Within PBEsol, the neutral V_Ag defect (site 3 of 4) in tetragonal Ag5 Al3 in P-4m2 (32-atom supercell) is found to have a density of states N(E) averaged over approximately EF ± 0.4 eV of 0.284 states/eV per atom.
Within mBEEF, the Se_S defect (site 1 of 4) in hexagonal Mo2 S8 W1 Zr1 in P-6m2 (1 in every 24 substituted) (remark: doubtful: the cells may differ in a second way, such as a distortion that only some of them made, so their differences needn't come from the stated change) is found to have a density of states N(E) averaged over approximately EF ± 0.4 eV of 0.118 states/eV per atom.